First-principles data

amorphous 3:2:1 indium-gallium-zinc oxide, Zn atom (bonded to 5 O; 2.48 Å from the defect) at an O vacancy (charge 0; the missing O was bonded to 1 In, 2 Ga and 1 Zn; nearest metals Ga at 1.8 Å, In at 1.8 Å, Zn at 2.5 Å, Ga at 2.5 Å and Ga at 3.5 Å) by r²SCAN (remark: such values missed their lab check; a learned potential made the glass) -> ⁶⁷Zn quadrupolar coupling constant C_Q 26.4 MHz, EFG tensor asymmetry 0.54
HfZrO4 (space group Pc), Al on Zr's site next to interstitial H, polar orthorhombic phase, Hf and Zr in alternate (001) planes, charge +1, spin 1/2, about C1 symmetry, nucleus: O with 1 H at 0.98 Å, 1 Al at 1.93 Å, 1 Hf at 2.37 Å and 1 Zr at 2.61 Å, 2.76 Å from the atom with the most spin by r2SCAN on HSE06 geometries (remark: a lower, rearranged state exists) -> ¹⁷O quadrupolar coupling constant C_Q -5.06 MHz, local spin population from Voronoi analysis 0.021 electrons
Si vacancy near the SiO₂/4H-SiC(11̄00) interface, 1.1 Å into 4H-SiC from interface 2, site bonded to 3 C + 1 O by HSE (remark: one site in one model; the defect moves or rebonds away from this site; this method missed its lab check) -> E_t − E_v (+2/+1), 4H-SiC 1.35 eV, ε(+2/+1) relative to the conduction band minimum of 4H-SiC, measured downward 1.78 eV, E(+2/+1) − E_V, with E_V of amorphous SiO₂ 3.85 eV, trap level (+2/+1) below E_C of a-SiO₂ 3.62 eV, E_t − E_v (+1/0), 4H-SiC 1.80 eV, ε(+1/0) relative to the conduction band minimum of 4H-SiC, measured downward 1.33 eV
amorphous In-Zn-O with In:Zn = 5:1, In atom (bonded to 4 O at 2.03 to 2.15 Å), melt-quench model no. 7, without defects by LAK on r2SCAN geometries (remark: such values missed their lab check, which had only other elements; a learned potential made the glass) -> C_Q(¹¹⁵In) -241 MHz
hydroxylated α-cristobalite SiO₂(101) (single silanols, 4.9 OH/nm²), reaction O-AlMe(OiPr)* + N2H4 → O-Al(OiPr)(NHNH2)* + CH4 (co-reactant's ligand exchange; following O-H* + AlMe2(OiPr) → O-AlMe(OiPr)* + CH4; the grafted Al is bonded to one O and one OH of the surface), simulation cell of area 1.63 nm² by HSE06-D3(BJ)//r2SCAN+rVV10 (remark: r2SCAN+rVV10 missed its lab check on barriers) -> E_a (from the adsorbed state) 1.53 eV, E(TS) − E(separated reactants) 0.57 eV, reverse activation barrier E_a,r with respect to the adsorbed products 1.36 eV
wurtzite Zn₀.₆₇Mg₀.₃₃O(0001) capacitor with B-terminated TiB₂(0001) electrodes under short-circuit boundary conditions, t = 8 cation planes, ordered alloy with the scarcer cation in zigzag chains, TiB₂ (AlB₂ structure) with in-plane lattice set to the film's, abrupt interfaces, single ferroelectric domain, plane index counted from the interface P is directed away from by r2SCAN+rVV10 (remark: not checked against measurements; the electrode is strained by up to 7.3%; an electrode reconstructed) -> average Bader charge of the cations in cation plane 1 1.41 e, average Bader charge of the cations in cation plane 2 1.40 e, average Bader charge of the cations in cation plane 3 1.41 e, average Bader charge of the cations in cation plane 4 1.40 e, average Bader charge of the cations in cation plane 5 1.40 e, average Bader charge of the cations in cation plane 6 1.40 e
CaSi (space group Cmcm, no. 63), chemical (antisite) disorder, degree of long-range order η = 0.75, 1 for perfect order, 0 for a random alloy by r2SCAN on PBEsol geometries (remark: the lattice partly rebuilt itself on relaxing; a cell changed shape, which a film might not allow) -> density of states at the Fermi level 0.31 states/(eV atom), excess energy per atom over the defect-free crystal 0.214 eV atom⁻¹
amorphous Ga-Zn-O with Ga:Zn = 2:1, Ga atom (bonded to 4 O at 1.83 to 1.86 Å), melt-quench model no. 5, without defects by LAK on r2SCAN geometries (remark: such values missed their lab check; a learned potential made the glass) -> C_Q (e²qQ/h) of ⁷¹Ga -7.6 MHz
hydroxylated monoclinic HfO2(001), with 7.6 bridging OH per nm², Mg atom (in C5H5Mg; bonded to 5 C, and to 3 O of the surface) of the adsorbed product of the step O-H* + MgCp2 → O-Mg(C5H5)* + CpH, coverage 0.95 per nm² by HSE06 ΔSCF on r2SCAN+rVV10 geometries (remark: its lab check passed, but had no case like this; its calibration, in a metal, may not carry over; the product may have lower forms) -> E_B(Mg 2p3/2) (adsorbate-free surface E_vac = 0, calibrated to one experimental line) 55.04 eV
gaseous V(NHMe)4⁻, triplet, anion of: tetrakis(methylamido)vanadium by ωB97X-D3(BJ) -> centre-to-ligand V–N distance 1.963 Å, minimum N-V-N angle 99 deg, ∠(N–V–N)_max 130 deg
dissociation of adsorbed MoOCl₄ into MoOCl₃* and Cl* on Si-terminated MoSi₂(112) (tetragonal phase) bearing 6.5 CH₃ per nm², A = 1.24 nm² by r2SCAN+rVV10//rev-vdW-DF2 (remark: the same calculation in rev-vdW-DF2 missed its lab check on clean surfaces' barriers; the layer has a lower arrangement that the search missed; the barrier may be too high, as the path starts above the reactants' lowest state; the surface itself rearranges; the layer rearranges into a higher form than its reference, and a lower one may exist; may include a further rebuilding of the surface; any barrier to entering the layer is left out) -> apparent activation energy relative to the gas-phase reactant -1.17 eV
MgO, substitutional Re on the Mg site, charge state -1 by PBEsol (partly with r2SCAN force constants) + T-matrix (remark: not checked against measurements; the defect's scattering is probably a little low; a charged defect's resonance can depend on the cell's size) -> lowest resonant phonon-scattering frequency, sharp or broad, from the scattering phase shifts 4.2 THz